When CdTe (cubic, F-43m) is measured, the formation enthalpy is -100.8 kJ/mol (298 K). Within r²SCAN+rVV10, wurtzite CdTe in P6<sub>3</sub>mc is found to have a formation energy of -0.51 eV/atom.

a tetragonal CuGa<sub>2</sub>Al<sub>2</sub>Sb<sub>3</sub>Te<sub>2</sub>(001) slab in I-4m2 was studied in r2SCAN, where its surface energy equals 0.30 J/m2.

Within r2SCAN, NbCoCuIn in F-43m is found to have a shear modulus of 55 GPa and a Young's modulus of 146 GPa.

Within r2SCAN, LaBN2 in P-1 is found to have an electronic permittivity by r2SCAN of 6.26.

Within r2SCAN, rhombohedral ordered Ba<sub>0.5</sub>Sr<sub>0.5</sub>TiO<sub>3</sub> in R3m is found to have a density of 5.54 g/cm³, an energy above competing phases of 9 meV/atom and a cohesive energy of 6.43 eV/atom.

Within r2SCAN, hexagonal Re<sub>3</sub>N in P-6m2 is found to have a net magnetic moment of 0.00 μB/atom.

Within r2SCAN, a trigonal ordered Mg<sub>0.2</sub>Zn<sub>0.8</sub>S(11-21) slab in P3m1 is found to have a surface energy of 0.60 J/m2.

Within r2SCAN, monoclinic Ti<sub>3</sub>W in P2<sub>1</sub>/m is found to have a shear modulus of 47 GPa and a Young's modulus of 127 GPa.

rhombohedral Sc<sub>2</sub>Zr<sub>3</sub>C<sub>5</sub> in R-3m was studied in r2SCAN, where its density equals 5.42 g/cm³, its energy above competing phases equals 107 meV/atom, its cohesive energy equals 7.05 eV/atom and its states at Fermi level equals 0.43 per eV per atom.

CaBiZnVO6 in P21/m was studied in r2SCAN, where its computed band gap equals 3.22 eV.

Within RPBE, a tetragonal NaAlSi(001) slab in P4/nmm is found to have an adsorption energy of O by RPBE of -0.65 eV.

Within r2SCAN, Sc3Hf2N5 in I4/mmm is found to have a shear modulus of 187 GPa and a Young's modulus of 447 GPa.

tetragonal BaWS<sub>4</sub> in I4<sub>1</sub>/acd was studied in a fit to the RPA's screening (on r²SCAN's bands), where its inverse range of the screening equals 1.19 Å⁻¹.

Within r2SCAN, the (100) surface of AuReN2 in P42/mmc is found to have a surface energy of 0.44 J/m2.

Within r2SCAN, tetragonal CrTi<sub>2</sub>N<sub>3</sub> in P4/nmm is found to have a bulk modulus of 284 GPa.

Within HSE06, orthorhombic BaSrLaAlS<sub>5</sub> in Ima2 is found to have a computed band gap of 3.07 eV.

tetragonal CaYSc<sub>2</sub>SiAs in P4/nmm was studied in r2SCAN, where its volume equals 23.3 Å³/atom.

Within r2SCAN, cubic Ag<sub>3</sub>PO<sub>4</sub> in P-43n is found to have an elongation of the equilibrium shape of 1, a flatness of the equilibrium shape of 1, a share of the equilibrium shape on its main form of face of 87 %, a mean surface energy of the equilibrium shape of 0.47 J/m², a formation energy of a 5 nm particle of -1.171 eV per atom and a sphericity of the equilibrium shape of 0.93.

tetragonal CaO<sub>2</sub> in I4/mcm was studied in HSE06, where its computed least direct gap equals 5.24 eV.

rhombohedral La<sub>2</sub>FeAlO<sub>6</sub> in R-3 was studied in r²SCAN+U, where its formation energy equals -3.26 eV/atom.

antifluorite Li<sub>2</sub>Te in Fm-3m was studied in HSE06, where its computed least direct gap equals 4.02 eV.

Within r2SCAN, HfZrTiSi4SbSe in Amm2 is found to have a formation energy of -0.75 eV/atom.

Within r²SCAN+U, tetragonal BaLa<sub>2</sub>Fe<sub>2</sub>O<sub>7</sub> in P4<sub>2</sub>/mnm is found to have a volume of 13.5 Å³/atom.

a triclinic Bi<sub>23</sub>MoAs<sub>8</sub>Te<sub>24</sub>(010) slab in P1 was studied in r²SCAN+rVV10, where its surface energy equals 0.42 J/m2.